Crystal  Case  Method  Remark  Quadrupole coupling C_Q of ¹⁷O [MHz]  Field-gradient asymmetry η
amorphous InGaZnO4 of low density (5.24 g/cm³)  O atom (bonded to 1 In and 3 Zn; 2.67 Å from the defect) at an O vacancy (charge +2; the missing O was bonded to 3 In and 1 Zn; nearest metals In at 2.4 Å, In at 2.6 Å, Zn at 2.8 Å, In at 3.2 Å and Zn at 3.3 Å)  r2SCAN  such values missed their lab check; a learned potential made the glass; includes a lasting rearrangement of the glass  -2.44  0.50